DFT results

Task: estimate the SOGGA11 result for CaHfIr2Al (I-4m2).
Answer: lowest zone-center optical phonon frequency (negative if imaginary) 102.1 cm^-1

Task: estimate the SevenNet-l3i5 (machine-learned potential) result for CdHe2HfF6 (Fm-3m).
Answer: lowest zone-center optical phonon frequency (negative if imaginary) -168.3 cm^-1